Computed values

| Crystal | Symmetry | System | Theory | Remark | Result |
|---|---|---|---|---|---|
| Zn4VN4 | P-43m | at 10 GPa | WC | - | density of states within about 0.2 eV of the Fermi level 0.352 states/eV per atom; spin polarisation near the Fermi level 69.08 %; largest spin moment on one atom 0.783 μB |
| rhombohedral aluminum phosphide Al4P3 | R-3m | in the Sn4P3 lattice | LDA | doubtful | density of states within about 0.2 eV of the Fermi level 0.401 states/eV per atom |